DFT results

SnTiS4 in I-4, neutral Sn vacancy, 30-atom simulation cell, with respect to the elemental phases by AM05 (remark: doubtful: it includes the strain energy of another functional's geometry) => ΔEf 1.8 eV
Sr2BrCl2I in P-6m2 by r2SCAN meta-GGA => CBM effective mass 0.47 mₑ
L10 PdPt in P4/mmm, neutral O interstitial, 32-atom cell, Pt-rich by SevenNet-l3i5 (machine-learned potential) => ΔEf 0.7 eV
melonite (NiTe2), neutral Ni vacancy, 27 atoms per supercell by rev-vdW-DF2 => average nearest-neighbor outward relaxation at the defect site 0.128 Å, max. displacement of host atoms 0.131 Å
CuAu-type GaInP2, neutral P on the Ga site, 32 atoms per supercell by HSE06@PBE => theoretical maximum bandgap in the neighbourhood of the Fermi energy 0.573 eV, theoretical energy separation between the highest filled and lowest empty states 0.415 eV [measured: undoped Ga0.5In0.5P (alloy, F-43m): band gap 1.85 eV (direct)]
Al2In2S5O in C2 by HSE06@PBE => theoretical direct gap Eg,dir 1.705 eV
PbSn3Se2S2 in P4/mmm by DFT (PBEsol) => formation energy per atom -0.5 eV/atom
SnS2 in I-42d, (110) surface, 9.5 Å film by DFT-LDA => ionisation energy 6.4 eV [measured: SnS2 (P-3m1): ionisation energy 6.54 eV]
Cu3Sb, (100)-cut slab, thickness ≈ 9 Å, Ag substituted for the outermost Cu by r2SCAN meta-GGA => DOS within ~0.2 eV of EF 0.198 states/eV per atom
LaBiFe2O6 in R3 by PET-OMat-S (machine-learned potential) => single-crystal elastic constant C44 58.61 GPa
AlScY2O6 in P-6m2 by MACE-MPA-0 (machine-learned potential) => single-crystal elastic constant C44 95.81 GPa, Poisson's ratio (Hill) 0.309, polycrystalline P-wave velocity 7.323 km s⁻¹, S-wave velocity of the polycrystalline material 3.852 km s⁻¹, θD^el 545.6 K
face-centered cubic Mg, (001) surface plane, 15.8 Å thick film by DFT (PBEsol) => DOS within ~0.2 eV of EF 0.541 states/eV per atom
AlNaGe in P4/nmm, (100) surface plane, 8.3 Å thick film by DFT (PBEsol) => vacuum work function 3.3 eV
Bi2O2S in I4/mmm by r2SCAN meta-GGA => theoretical band-gap energy 1.2 eV
Zn3Hg2MgS6 in Cm, Cu on the Zn site (site 3 of 3), 1 out of 6 by DFT (PBE) (remark: doubtful) => cell spin magnetic moment 0.266 μ_B, highest spin magnetic moment among all atomic sites 0.091 μ_B
α-MoSi2, (001) surface plane, 11.8 Å thick film by DFT (PBE) => vacuum work function 4.5 eV [measured: MoSi2 (I4/mmm): work function 4.73 eV]